{"compound": "OH-terminated a-Al2O3, reconstructed, then dosed with HCl at 3.6 nm⁻²", "system": "recoil ejection of Cl from the surface, kick along the outward normal to the Cl atom, which has no covalent bonds to the surface and is outermost, 1.11 nm² cell at 0 K, one trajectory after a recoil of 6.957 eV", "method": "r2SCAN molecular dynamics", "remark": "a learned potential made the glass", "magnetization integrated over the atomic spheres of the Cl at 8.68 fs [μB]": 0.00, "magnetization integrated over the atomic spheres of the Cl at 17.68 fs [μB]": 0.00, "magnetization integrated over the atomic spheres of the Cl at 26.68 fs [μB]": 0.00, "magnetization integrated over the atomic spheres of the Cl at 35.68 fs [μB]": 0.00, "magnetization integrated over the atomic spheres of the Cl at 46.18 fs [μB]": 0.00, "magnetization integrated over the atomic spheres of the Cl at 56.68 fs [μB]": 0.00}